Simulation summary

At the transition-state theory on rev-vdW-DF2//r2SCAN+rVV10 (no better than guessing on published processes) level, the initial uptake of bis(cyclopentadienyl)ruthenium after the inhibitor butylphosphonic acid (100 Pa; a layer with a one-molecule gap in each cell wherever it stays, which leaves SiOCH with none) on bare Ru(0001) versus methylated amorphous SiO2 (a model of SiOCH), with 2.8 Si-CH3 and 1.4 OH per nm² (precursor at 10 Pa) (remark: this method missed its lab check on sticking probabilities; first steps on ideal surfaces, not a film's selectivity; one patch of a glass that a learned potential made; the slab may have a lower form; this approach missed its lab check on selectivity; uptake on Ru(0001) is rough; uptake on SiOCH may be too low) shows a log10 of the uptake rate on Ru(0001) over that on SiOCH (150 °C) of 0.3 and a log10 of the uptake rate on Ru(0001) over that on SiOCH (250 °C) of -0.7.

At the harmonic transition-state theory on RPBE//rev-vdW-DF2 level, WO2(a) → WO(a) + O(a) on the W(110) facet shows a log10 of the forward rate constant in s⁻¹ (200 °C) of 0.7, a log10 of the forward rate constant in s⁻¹ (300 °C) of 2.9, a log10 of the forward rate constant in s⁻¹ (400 °C) of 4.4, a log10 of the backward rate constant in s⁻¹ (300 °C, per site at unit coverages) of 5.5 and a log10 of the reaction probability per collision from the gas (300 °C) of 0.0.

At the scalar-relativistic MP2 level, an isolated pair of neutral As and Ba atoms (lowest electronic state found, relative to the separate atoms) (remark: not checked against measurements) shows an interaction energy (2.4 Å apart) of -0.707 eV.

At the rev-vdW-DF2 level, the HCOOH + Cl → HCOO + HCl reaction with all species adsorbed on Rh(211) (remark: freeing the products takes more than this barrier; a reactant or product has no intact minimum) shows a O-H distance in the transition state (breaking bond) of 2.29 Å, a H-Cl distance in the transition state (forming bond) of 1.32 Å, a magnitude of the transition state's imaginary frequency (rigid slab) of 73 cm-1, a net Bader charge on the adsorbate in the transition state of -0.51 e and a zero-point correction to the forward barrier of -0.11 eV.

According to PBE0-D3(BJ)//ωB97X-D3(BJ), the gas-phase ligand exchange MoF6 + Si2H6 → MoHF5 + SiH3SiH2F (remark: not checked against measurements) has a reaction enthalpy at 298 K of 4.2 kJ/mol.

According to ωB97M-V//ωB97X-D3(BJ), gaseous WO2⁻ (doublet, anion of: tungsten dioxide) has an electronic energy of the quartet relative to the doublet of 0.17 eV.

At the ωB97M-V//ωB97X-D3(BJ) level, the gas-phase dissociative ionization e⁻ + α-terpinene → C7H9⁺ (SMILES CC1=CC=[C]CC1) + iPr + 2 e⁻ (parent molecule: 1-isopropyl-4-methyl-1,3-cyclohexadiene) (remark: a ground state's spin is unsure) shows a thermochemical threshold energy at 0 K of 11.60 eV.

At the transition-state theory on ωB97M-V//r2SCAN+rVV10 level, tetrakis(dimethylamido)hafnium adsorbed on a full inhibitor layer of 2,2,6,6-tetramethyl-3,5-heptanedione (enol) (bound by Hthd + NH2* → C11H19O2* + NH3; 1.7 per nm²) on amorphous Si3N4 film surface with NH2 and NH site densities of 4.3 and 4.3 nm⁻², respectively (1.16 nm² supercell, gas pressure 10 Pa) (remark: not checked against measurements; one patch of a glass that a learned potential made; the slab has a lower form; with estimated vibrations) shows a log10 of the equilibrium fractional coverage by the intact molecule, ignoring reactions (250 °C) of -8.5.

According to r²SCAN, an O atom (neighbours In at 2.11 Å (which has 5 O), In at 2.13 Å (6 O), In at 2.30 Å (5 O), In at 2.38 Å (6 O); 1.7 Å from the defect) at an O vacancy (charge +2; the missing O was bonded to 3 In; nearest metals In at 2.0 Å, In at 2.3 Å, In at 2.7 Å, In at 3.2 Å and In at 3.3 Å) in amorphous indium-zinc oxide (5:1 In:Zn) (remark: such values missed their lab check; a learned potential made the glass) has a quadrupole coupling C_Q of ¹⁷O of -2.25 MHz and a field-gradient asymmetry η of 0.36.

According to scalar-relativistic PBE0, a pair of neutral H and Ni atoms in vacuum (ΔE = E_pair − ΣE_atom, lowest electronic state identified) (remark: not checked against measurements) has an interaction energy (1.2 Å apart) of -2.101 eV.

According to HSE06 on r2SCAN geometries, an In atom (bonded to 6 O at 2.10 to 2.33 Å) in amorphous In-Ga oxide (In:Ga = 3:1) (defect-free, quenched sample 2) (remark: such values missed their lab check, which had only other elements; a learned potential made the glass) has a quadrupole coupling C_Q of ¹¹⁵In of -167 MHz.

At the r²SCAN level, ZnO in P63mc (wurtzite structure, in shear on (11-22) along [11-2-3], other stresses relaxed) shows a lowest phonon frequency (over a small supercell's wavevectors without the translations, negative if imaginary, at 14% shear strain) of 2.23 THz.